Relaxed structures from a DFT study of SiBr adsorbed on Si/Ti-terminated C54-TiSi2(131) (axes a < b < c)

They can include metastable forms and reference structures, such as a clean host or a free molecule. Learned potentials proposed many of the starting structures, and made any amorphous part.

A slab (BrSi49Ti24), relaxed in rev-vdW-DF2 with the first 36 atoms held:
74
Lattice="11.2998 0 0 -0.3276 9.7828 0 0 0 25" pbc="T T F"
Ti 2.534 0.134 6.02
Si -0.004 1.211 6
Si 8.731 2.317 6.04
Ti 6.192 3.394 6.02
Si 3.653 4.472 6
Si 1.088 5.578 6.04
Ti 9.849 6.656 6.02
Si 7.311 7.733 6
Si 4.746 8.839 6.04
Si 6.667 0.95 6.576
Si 4.102 2.056 6.615
Ti 1.564 3.134 6.596
Si 10.325 4.211 6.576
Si 7.76 5.318 6.615
Ti 5.221 6.395 6.596
Si 2.682 7.472 6.576
Si 0.118 8.578 6.615
Ti 8.878 9.656 6.596
Si 4.083 0.168 8.302
Si 1.518 1.274 8.342
Ti 10.279 2.351 8.322
Si 7.74 3.428 8.302
Si 5.175 4.535 8.342
Ti 2.636 5.612 8.322
Si 0.098 6.689 8.302
Si 8.832 7.796 8.342
Ti 6.294 8.873 8.322
Si 8.189 1.013 8.918
Ti 5.651 2.09 8.898
Si 3.112 3.168 8.878
Si 0.547 4.274 8.918
Ti 9.308 5.351 8.898
Si 6.769 6.428 8.878
Si 4.204 7.535 8.918
Ti 1.666 8.612 8.898
Si 10.427 9.69 8.878
Si 0.522 2.382 10.628
Si 4.176 5.632 10.612
Si 1.636 6.747 10.631
Si 7.816 8.918 10.594
Si 5.59 0.256 10.683
Ti 3.056 1.322 10.662
Si 9.255 3.533 10.699
Ti 6.705 4.59 10.684
Ti 10.364 7.848 10.674
Ti 9.731 1.05 11.204
Si 7.224 2.151 11.175
Ti 2.085 4.293 11.235
Si 10.886 5.42 11.222
Ti 5.751 7.549 11.179
Si 3.24 8.654 11.196
Si 4.602 3.258 11.286
Si 8.27 6.523 11.278
Si 0.636 9.771 11.306
Ti 7.109 0.28 12.878
Si 4.678 1.27 12.861
Ti 10.79 3.543 12.909
Ti 3.163 6.759 12.869
Si 0.758 7.776 12.904
Si 9.216 8.991 12.923
Si 1.988 2.437 12.996
Si 8.345 4.574 12.951
Si 5.629 5.724 12.964
Si 11.199 1.083 13.523
Si 8.697 2.132 13.5
Ti 6.201 3.26 13.454
Si 3.616 4.283 13.511
Ti 9.878 6.618 13.499
Si 7.227 7.577 13.485
Si 4.787 8.562 13.488
Si 1.106 5.374 13.568
Ti 2.231 9.753 13.649
Si 10.876 8.796 14.792
Br 2.923 0.283 16.011

A slab (BrSi49Ti24), relaxed in rev-vdW-DF2 with the first 36 atoms held:
74
Lattice="11.2998 0 0 -0.3276 9.7828 0 0 0 25" pbc="T T F"
Ti 2.534 0.134 6.02
Si -0.004 1.211 6
Si 8.731 2.317 6.04
Ti 6.192 3.394 6.02
Si 3.653 4.472 6
Si 1.088 5.578 6.04
Ti 9.849 6.655 6.02
Si 7.311 7.733 6
Si 4.746 8.839 6.04
Si 6.667 0.95 6.575
Si 4.103 2.057 6.615
Ti 1.564 3.134 6.596
Si 10.325 4.211 6.575
Si 7.76 5.317 6.615
Ti 5.221 6.395 6.596
Si 2.682 7.472 6.575
Si 0.117 8.578 6.615
Ti 8.879 9.656 6.596
Si 4.083 0.167 8.302
Si 1.518 1.274 8.342
Ti 10.279 2.351 8.322
Si 7.74 3.428 8.302
Si 5.175 4.535 8.342
Ti 2.636 5.612 8.322
Si 0.098 6.689 8.302
Si 8.832 7.796 8.342
Ti 6.294 8.873 8.322
Si 8.189 1.013 8.918
Ti 5.651 2.09 8.898
Si 3.112 3.168 8.878
Si 0.547 4.274 8.918
Ti 9.308 5.351 8.898
Si 6.769 6.428 8.878
Si 4.204 7.535 8.918
Ti 1.666 8.612 8.898
Si 10.427 9.69 8.878
Si 0.506 2.391 10.649
Ti 6.704 4.585 10.646
Si 4.2 5.638 10.611
Si 1.644 6.738 10.62
Si 7.814 8.915 10.604
Si 5.581 0.27 10.696
Ti 3.039 1.337 10.68
Si 9.284 3.512 10.676
Ti 10.36 7.835 10.676
Ti 9.718 1.036 11.218
Si 7.23 2.152 11.191
Ti 2.116 4.286 11.168
Si 10.885 5.402 11.25
Ti 5.737 7.571 11.22
Si 3.234 8.675 11.179
Si 4.619 3.251 11.271
Si 8.252 6.533 11.28
Si 0.615 9.766 11.306
Si 8.259 4.557 12.781
Ti 3.198 6.784 12.845
Ti 7.12 0.277 12.882
Si 4.651 1.283 12.94
Si 0.755 7.726 12.868
Si 1.978 2.502 13.018
Si 5.684 5.719 12.975
Si 9.248 8.987 13.001
Ti 10.753 3.618 13.055
Si 11.248 1.094 13.465
Si 8.684 2.125 13.521
Ti 6.194 3.257 13.462
Si 3.648 4.298 13.476
Si 1.278 5.311 13.502
Si 7.217 7.601 13.508
Si 4.708 8.671 13.528
Ti 2.147 9.755 13.473
Ti 9.882 6.548 13.575
Si -0.212 8.82 14.793
Br 9.947 4.865 15.491
